Simulation summary

Within r2SCAN+rVV10, P-3m1 HfSe2(0001) on P21/c Ag2SiS3(10-1) is found to have a work of separation of 0.221 J/m², a shortest distance across of 2.75 Å and an interface dipole of -0.341 eV.

Within HSE06+SOC, the Ge/In₀.₀₆₂₅Al₀.₆₈₇₅Ga₀.₂₅As₀.₀₆₂₅P₀.₇₅Sb₀.₁₈₇₅ interface, strained to GaAs (110) is found to have a hole barrier from the first layer into the second of 0.935 eV, a calculated first layer's gap of 0.711 eV and a calculated second layer's gap of 1.64 eV.